CCSD(T)//ωB97X-D3(BJ) gives the gas-phase dissociative electron attachment e⁻ + BMe2(NH2) → BMe(NH2)⁻ + CH3 (remark: not checked against measurements) a thermochemical onset at 0 K of 4.30 eV.
harmonic transition-state theory on RPBE//rev-vdW-DF2 gives CCCHCC(a) → CHCC(a) + C2(a), RhAl(110), Al/Rh termination a log10(k1/s⁻¹), forward step, T = 200 °C of -8.3, a log10(k1/s⁻¹), forward step, T = 300 °C of -4.6, a log10(k1/s⁻¹), forward step, T = 400 °C of -2.1 and a base-10 logarithm of the per-site reverse rate constant in s⁻¹ at 300 °C and unit coverages of 3.3.
LC-ωPBE-D3(BJ)/SMD//B3LYP-D4 gives the aqueous cleavage of the Ga-As bond of Ga(OH)2(H2O)-AsH2 (a cluster model of GaAs) by acid hydrolysis with H3O⁺ (1 further explicit water, etchant at 1 mol/L, hydrolysis) (remark: this method missed its lab check; the change with temperature is unreliable; the metal has fewer neighbors than in many solids, so may react far more easily than its film; the metal may hold too few waters; with so few waters the separated reactants lie too high, so the etchant seems too reactive; ωB97M-V's barriers on metals are below measured ones) a decadic logarithm of the Eyring–Polanyi rate per bond in s⁻¹ at 80 °C with etchant at 1 mol dm⁻³ of 4.9 and a decadic logarithm of the Eyring–Polanyi rate per bond in s⁻¹ at 160 °C with etchant at 1 mol dm⁻³ of 6.0.
ωB97M-V/SMD//B3LYP-D4 gives Si–C scission (cluster: Si(CH3)2(OH)-CH3, model for: low-k OSG, etchant: aq. HF2⁻) (3 further explicit waters, etchant at 1 mol/L, an alternative to the lowest path found, dissociative path) (remark: this method missed its lab check; rough, as a constrained structure stands in for a saddle) a Gibbs free energy of activation ΔG‡ at 25 °C for the greatest climb from the reactants or any previously reached minimum of 177.1 kJ mol⁻¹.